DFT results

formula & symmetry & case & theory & remark & formation energy [eV] \\
\hline
Ca2OsInO6 & P21/c & neutral O vacancy (next to 1 Ca, 1 In and 1 Os), 40-atom cell, from the pure elements & SevenNet-l3i5+D3(BJ) (machine-learned potential) & not the ground state & 3.82 \\